Computed values

When a Ga atom (neighbours O at 1.81, 1.84 and 1.84 Å; H at 1.65 Å; nearest metal In at 2.97 Å; 1.65 Å from the defect) at an O vacancy holding one H (charge +1; as H on metal; the missing O was bonded to 1 Ga and 3 Zn; nearest metals Ga at 1.7 Å, Zn at 2.0 Å, Zn at 2.3 Å, Zn at 2.6 Å and Ga at 3.8 Å) in amorphous InGaZnO4 of low density (4.75 g/cm³) is calculated with HSE06 on r2SCAN geometries (remark: such values missed their lab check; a learned potential made the glass), the C_Q(⁷¹Ga) is 16.1 MHz and the EFG asymmetry parameter η is 0.44.